LiV₃Cu₃(010) surface in #65
functional: RPBE
adsorption energy of whole CO2 in RPBE: -0.46 eV

SrLaFeMoO6 in P21, (101) surface
functional: RPBE
adsorption energy of whole CO2 in RPBE: -0.66 eV

Na₄Pd₂Pt₂InGa(001) surface in #10
functional: RPBE
adsorption energy of whole CO2 in RPBE: -1.00 eV

TbNb₄S₈(0001) surface in #194
functional: RPBE
adsorption energy of whole CO2 in RPBE: -1.01 eV

LiMgFeCr₂NbO₈(001) surface in #12
functional: RPBE
adsorption energy of whole CO2 in RPBE: -0.68 eV

MgNi₈Zn₁₀Ga₂Ge₃(110) surface in #8
functional: RPBE
adsorption energy of whole CO2 in RPBE: -0.15 eV

MgGeSb₂(110) surface in #122
functional: RPBE
adsorption energy of whole CO2 in RPBE: -0.10 eV

Chevrel-phase YbMo₆S₈(112̄0) surface
functional: RPBE
adsorption energy of whole CO2 in RPBE: -0.09 eV